Simulation summary

K2TeI6 [I4/m]
functional: WC
CBM effective mass: 0.57 m₀

KIBr2 [R-3m]
functional: SCAN
CBM effective mass: 0.73 m₀

Sr2CdZnO2Se2 [P3m1]
functional: vdW-DF-cx
CBM effective mass: 0.18 m₀

MnPdPtO6 [P-31m]
functional: r2SCAN+rVV10
remark: not the ground state
CBM effective mass: 1.10 m₀

InS [P63/mmc], P = 4 GPa
functional: DFT-LDA
CBM effective mass: 0.13 m₀
experiment: InS (orthorhombic, Pnnm) at ambient pressure: electron mass = 0.4 m_e

Pb3O4 [Pbam], +1% strain applied along the [100] axis
functional: optB88-vdW
CBM effective mass: 0.60 m₀

O1-NiO2
functional: MGGAC
CBM effective mass: 0.92 m₀

Sr3Al2O6 [I4/mmm], +2.4% (100) biaxial strain, out-of-plane dimension fixed
functional: r2SCAN meta-GGA
CBM effective mass: 0.56 m₀